Calculated properties

amorphous In-Zn-O with In:Zn = 1:1, In atom (neighbours O at 2.08, 2.15, 2.16, 2.20, 2.23 and 2.28 Å; nearest metal In at 3.18 Å; 4.67 Å from the defect) at an O vacancy (charge +1; the missing O was bonded to 1 In and 3 Zn; nearest metals In at 1.8 Å, Zn at 1.9 Å, Zn at 2.2 Å, Zn at 2.6 Å and Zn at 3.3 Å) by DFT (r2SCAN) (remark: a learned potential made the glass; it may ionize in a larger cell; this form is never the stable one in HSE06) → atomic s spin population ρs in the PAW sphere 0.003 electrons, p spin population ρp inside the atom's PAW sphere 0.003 electrons, local d spin magnetization in the PAW sphere 0.001 electrons
amorphous In-Ga-Zn oxide (In:Ga:Zn = 1:1:2), H atom (neighbours Zn at 1.65 Å (which has 3 O), Zn at 2.11 Å (4 O); nearest O at 2.37 and 2.55 Å) with the most spin in its sphere at interstitial H (charge 0; as H on metal; nearest metals Zn at 1.6 Å, Zn at 2.1 Å, Zn at 2.8 Å, Zn at 3.2 Å and In at 3.3 Å) by DFT (r2SCAN) (remark: a learned potential made the glass; the structure isn't a minimum in HSE06; this form is never the stable one in HSE06) → atomic s spin population ρs in the PAW sphere 0.187 electrons
low-density amorphous InGaZnO₄ (5.24 g/cm³), In atom (neighbours O at 2.08, 2.09, 2.13, 2.24, 2.38 and 2.64 Å; nearest metal Zn at 2.85 Å; 5.76 Å from the defect) at an O vacancy holding one H (charge 0; as H on metal; the missing O was bonded to 1 In, 1 Ga and 1 Zn; nearest metals Ga at 1.9 Å, Zn at 2.3 Å, In at 2.3 Å, Zn at 2.7 Å and In at 3.2 Å) by LAK on r²SCAN geometries (remark: a learned potential made the glass; it may ionize in a larger cell; this form is never the stable one in HSE06) → atomic s spin population ρs in the PAW sphere 0.002 electrons, p spin population ρp inside the atom's PAW sphere 0.000 electrons, local d spin magnetization in the PAW sphere 0.000 electrons
amorphous Ga-Zn-O with Ga:Zn = 1:1, O atom (neighbours Ga at 1.90 Å (which has 4 O), Zn at 1.99 Å (4 O), Zn at 2.00 Å (4 O), Zn at 2.04 Å (3 O); 3.24 Å from the defect) at an O vacancy holding one H (charge 0; as H on metal; the missing O was bonded to 1 Ga and 2 Zn; nearest metals Ga at 1.6 Å, Zn at 1.7 Å, Zn at 2.3 Å, Ga at 3.2 Å and Ga at 3.4 Å) by HSE06 on r²SCAN geometries (remark: a learned potential made the glass; this form is never the stable one in HSE06) → atomic s spin population ρs in the PAW sphere 0.003 electrons, p spin population ρp inside the atom's PAW sphere 0.037 electrons